Computed values

Calculations on the reaction MoCp2Cl2* + Si* → MoCp2Cl* + SiCl* on Mo(110) with harmonic transition-state theory on optB88-vdW//rev-vdW-DF2 (remark: the same calculation in rev-vdW-DF2 missed its lab check on barriers; an adsorbate's ring lies on the surface, and has nearly left its metal; the barrier may be too low, as DFT didn't follow the whole path; the barrier may be far too high, as the path may not begin at the reactant's lowest pose) yield a log10 of the backward rate constant in site⁻¹ s⁻¹ at 300 °C and unit coverages of -18.5.

With harmonic transition-state theory on r2SCAN+rVV10//rev-vdW-DF2, we obtain for the step in which adsorbed Al(CH₃)₃ and adsorbed NiCl₂ react to give adsorbed Al(CH₃)₃Cl and adsorbed NiCl on Al-terminated NiAl(100) (remark: the same calculation in rev-vdW-DF2 missed its lab check on barriers; a bond is so stretched that an adsorbate may be little more than its pieces; only an estimate, as no saddle converged; further bonds break past the saddle) a log10 of the backward rate constant in site⁻¹ s⁻¹ at 300 °C and unit coverages of 12.3.

Calculations on the carbon-depositing step COH* → OH* + C* on mixed aluminum/cobalt-terminated CoAl(110) with harmonic transition-state theory on r2SCAN+rVV10//rev-vdW-DF2 (remark: the same calculation in rev-vdW-DF2 missed its lab check on barriers; the slab's lower magnetic state isn't used) yield a log10 of the backward rate constant in site⁻¹ s⁻¹ at 300 °C and unit coverages of -2.0.

Calculations on the dissociation step H₂(a) → 2 H(a) over Ir(211) with an acac surface density of 2.2 nm⁻² (1.82 nm² cell, acac: acetylacetonate) with harmonic transition-state theory on r2SCAN+rVV10//rev-vdW-DF2 (remark: the same calculation in rev-vdW-DF2 missed its lab check on clean surfaces' barriers; the saddle is mainly another motion than the bond's breaking) yield a log10 of the backward rate constant in site⁻¹ s⁻¹ at 300 °C and unit coverages of 2.6 and a log₁₀ of the reaction probability per gas-surface collision at 300 °C, without blocking by the layer of -1.6.

Calculations on the surface reaction Ru(C₂H₄)Cl(CO)₃_ads → RuCl(CO)₃_ads + C₂H₄_ads at the Al/Ru-terminated (110) surface of RuAl with harmonic transition-state theory on optB88-vdW//rev-vdW-DF2 (remark: the same calculation in rev-vdW-DF2 missed its lab check on barriers; no saddle was found on the path) yield a log10 of the backward rate constant in site⁻¹ s⁻¹ at 300 °C and unit coverages of 5.2.

With harmonic transition-state theory on RPBE//rev-vdW-DF2, we obtain for the reaction SiF4* → SiF3* + F* on Ru/Si-terminated CsCl-type RuSi(110) precovered with 3.1 Cl per nm² (0.97 nm² cell) (remark: DFT didn't follow the whole path) a log10 of the backward rate constant in site⁻¹ s⁻¹ at 300 °C and unit coverages of 1.9 and a log₁₀ of the reaction probability per gas-surface collision at 300 °C, without blocking by the layer of -14.6.

Calculations on SiI₃CH₃(ads) → CH₃(ads) + SiI₃(ads) on hexagonal MoSi₂(10-11) (Si termination) with harmonic transition-state theory on r2SCAN+rVV10//rev-vdW-DF2 (remark: the same calculation in rev-vdW-DF2 missed its lab check on barriers; the surface itself rearranges; an adsorbate has partly split) yield a log10 of the backward rate constant in site⁻¹ s⁻¹ at 300 °C and unit coverages of -12.1.

Calculations on the reaction HBr* → Br* + H* on Si/Ti-terminated C54-TiSi2(131) (axes a < b < c) with harmonic transition-state theory on rev-vdW-DF2 (remark: this method missed its lab check on barriers; probably too high; no saddle, as the path falls straight to the products) yield a log10 of the backward rate constant in site⁻¹ s⁻¹ at 300 °C and unit coverages of -0.7 and a log10 of the reactive uptake coefficient per gas-surface collision at T = 300 °C of 0.0.

With harmonic transition-state theory on optB88-vdW//rev-vdW-DF2, we obtain for Si₂H₆* → SiH₃SiH₂* + H* on the Ni-terminated δ-Ni₂Si(100) surface (b < a < c setting) with 5.7 Cl/nm² preadsorbed (1.05 nm² cell) (remark: the same calculation in rev-vdW-DF2 missed its lab check on clean surfaces' barriers; the layer rearranges into a higher form than its reference, and a lower one may exist; an adsorbate has partly split; the barrier may be too high, as the path starts above the reactants' lowest state; the saddle has no imaginary mode on a rigid slab) a log10 of the backward rate constant in site⁻¹ s⁻¹ at 300 °C and unit coverages of 4.5.

Calculations on the elementary step *SiH₂CH₃ → *SiHCH₃ + *H on the Ni/Si-terminated (010) facet of NiSi in the cell setting with b < a < c with harmonic transition-state theory on rev-vdW-DF2 (remark: this method missed its lab check on barriers; the path may not begin at the reactant's pose; no saddle, as the path falls straight to the products) yield a log10 of the backward rate constant in site⁻¹ s⁻¹ at 300 °C and unit coverages of 7.8.

Calculations on the reaction Ti(CH3CH(CH2)CH3)CpCl2* → TiCpCl2* + CH3CH(CH2)CH3* on Al-terminated γ-TiAl(110) with harmonic transition-state theory on RPBE//rev-vdW-DF2 (remark: may include the slab's own magnetism; a lower path, on which other bonds change too, may exist) yield a log10 of the backward rate constant in site⁻¹ s⁻¹ at 300 °C and unit coverages of -1.6.

Calculations on the reaction Zr(N(CH3)2)3(Cp)* → Zr(N(CH3)2)3* + (Cp)* on Si-terminated ZrSi2(021) (axes c < a < b) with harmonic transition-state theory on RPBE//rev-vdW-DF2 (remark: the path may rise further; only an estimate, as no saddle converged) yield a log10 of the backward rate constant in site⁻¹ s⁻¹ at 300 °C and unit coverages of 6.0 and a log10 of the reactive uptake coefficient per gas-surface collision at T = 300 °C of -19.1.

With harmonic transition-state theory on optB88-vdW//rev-vdW-DF2, we obtain for *Si₂H₆ → *SiH₃SiH₂ + *H on Ru(10-15) predosed with oxygen to 8.9 atoms nm⁻² (1.35 nm² cell) (remark: the same calculation in rev-vdW-DF2 missed its lab check on clean surfaces' barriers; the layer rearranges into a higher form than its reference, and a lower one may exist; an adsorbate has partly split; an adsorbed state may be short-lived; the search may have missed a lower arrangement of the layer; the barrier may be too low, as DFT didn't follow the whole path) a log10 of the backward rate constant in site⁻¹ s⁻¹ at 300 °C and unit coverages of 5.8.

With harmonic transition-state theory on r2SCAN+rVV10//rev-vdW-DF2, we obtain for the reaction AlH2(hfac)* → AlH2* + hfac* on Cu(111) (hfac: hexafluoroacetylacetonate) (remark: the same calculation in rev-vdW-DF2 missed its lab check on barriers; DFT didn't follow the whole path) a log10 of the backward rate constant in site⁻¹ s⁻¹ at 300 °C and unit coverages of 11.4 and a log10 of the reactive uptake coefficient per gas-surface collision at T = 300 °C of -2.8.

Calculations on H loss from Si₃H₈* to give SiH₃SiH₂SiH₂* and H* on the Si-terminated (10-12) facet of NbSi₂ already carrying 5.2 I adatoms per nm² (1.53 nm² cell) with harmonic transition-state theory on rev-vdW-DF2 (remark: this method missed its lab check on clean surfaces' barriers; the layer rearranges into a higher form than its reference, and a lower one may exist; the surface itself rearranges; no saddle, as the path falls straight to the products) yield a log10 of the backward rate constant in site⁻¹ s⁻¹ at 300 °C and unit coverages of 6.9.

With harmonic transition-state theory on rev-vdW-DF2, we obtain for the carbon-depositing step CNH* → NH* + C* on mixed silicon/titanium-terminated Ti₅Si₃(0001) (remark: this method missed its lab check on barriers; the program warned about an electronic state; an adsorbed atom has sunk below the surface; no saddle was found on the path) a log10 of the backward rate constant in site⁻¹ s⁻¹ at 300 °C and unit coverages of -16.1.